First-principles data

Formula & Case & Functional & Remark & Result \\
\hline
a-InGaZnO4 cooled at a rate of 3 × 10¹² K/s & Zn atom (bonded to 4 O; 3.57 Å from the defect) at an O vacancy (charge 0; the missing O was bonded to 2 In and 1 Zn; nearest metals Zn at 1.6 Å, In at 1.9 Å, In at 1.9 Å, Ga at 3.3 Å and Zn at 3.6 Å) & HSE06 on r²SCAN geometries & such values missed their lab check; a learned potential made the glass & zinc-67 quadrupolar coupling C_Q -24.5 MHz \\
amorphous In-Ga-Zn-O (In:Ga:Zn = 1:1:2) & Zn atom (bonded to 4 O; 3.15 Å from the defect) at an O vacancy holding one H (charge +1; as H on metal; the missing O was bonded to 1 In, 1 Ga and 2 Zn; nearest metals Zn at 1.6 Å, In at 2.0 Å, Ga at 2.5 Å, Zn at 3.1 Å and Zn at 3.3 Å) & r2SCAN & such values missed their lab check; a learned potential made the glass; includes a lasting rearrangement of the glass & zinc-67 quadrupolar coupling C_Q -11.4 MHz; EFG asymmetry parameter η 0.76 \\
non-crystalline Ga-Zn oxide of metal composition Ga:Zn = 1:1 & Zn atom (bonded to 4 O; 2.03 Å from the defect) at an O vacancy (charge +2; the missing O was bonded to 1 Ga and 3 Zn; nearest metals Zn at 2.0 Å, Zn at 2.3 Å, Zn at 2.5 Å, Ga at 3.2 Å and Ga at 3.2 Å) & HSE06 on r²SCAN geometries & such values missed their lab check; a learned potential made the glass; includes a lasting rearrangement of the glass & zinc-67 quadrupolar coupling C_Q 52.7 MHz \\
amorphous In-Ga-Zn-O (In:Ga:Zn = 4:2:3) & Zn atom (bonded to 5 O; 3.43 Å from the defect) at an O vacancy (charge +2; the missing O was bonded to 2 In, 1 Ga and 1 Zn; nearest metals Ga at 2.0 Å, In at 2.1 Å, In at 2.5 Å, Zn at 2.6 Å and Zn at 3.2 Å) & HSE06 on r²SCAN geometries & such values missed their lab check; a learned potential made the glass & zinc-67 quadrupolar coupling C_Q -11.9 MHz \\
amorphous In-Zn oxide (In:Zn = 1:3) & Zn atom (bonded to 4 O; 3.12 Å from the defect) at an O vacancy (charge 0; the missing O was bonded to 1 In and 3 Zn; nearest metals Zn at 1.8 Å, Zn at 1.8 Å, Zn at 1.8 Å, In at 2.2 Å and Zn at 3.1 Å) & HSE06 on r²SCAN geometries & such values missed their lab check; a learned potential made the glass; includes a lasting rearrangement of the glass & zinc-67 quadrupolar coupling C_Q 11.1 MHz \\
amorphous In-Ga-Zn-O (In:Ga:Zn = 1:1:4) & Zn atom (bonded to 4 O at 1.96 to 1.99 Å), melt-quench model no. 3, without defects & HSE06 on r²SCAN geometries & such values missed their lab check; a learned potential made the glass & zinc-67 quadrupolar coupling C_Q 14.3 MHz \\
amorphous In-Ga-Zn-O (In:Ga:Zn = 3:1:2) & Zn atom (bonded to 4 O at 1.93 to 2.00 Å), melt-quench model no. 1, without defects & LAK on r²SCAN geometries & such values missed their lab check; a learned potential made the glass & zinc-67 quadrupolar coupling C_Q 22.1 MHz \\
non-crystalline Ga-Zn oxide of metal composition Ga:Zn = 1:5 & Zn atom (neighbours O at 1.91, 1.97, 2.00 and 2.13 Å; nearest metal Ga at 2.74 Å; 2.55 Å from the defect) at interstitial H (charge +1; as a hydroxyl; nearest metals Zn at 2.4 Å, Zn at 2.5 Å, Zn at 2.5 Å, Zn at 2.6 Å and Zn at 2.6 Å) & LAK on r²SCAN geometries & such values missed their lab check; a learned potential made the glass; the sign means little, as η is near 1 & zinc-67 quadrupolar coupling C_Q -22.5 MHz; EFG asymmetry parameter η 0.91 \\
amorphous In-Ga-Zn-O (In:Ga:Zn = 1:3:2) & Zn atom (bonded to 4 O; 2.62 Å from the defect) at an O vacancy holding one H (charge -1; as H on metal; the missing O was bonded to 1 In, 1 Ga and 2 Zn; nearest metals Ga at 1.5 Å, Zn at 1.9 Å, Zn at 2.6 Å, In at 2.7 Å and Ga at 3.6 Å) & r2SCAN & such values missed their lab check; a learned potential made the glass; it may ionize in a larger cell; metals trap two of the electrons, and in HSE06 such forms are almost never as stable as charge +1 & zinc-67 quadrupolar coupling C_Q -32.7 MHz; EFG asymmetry parameter η 0.85 \\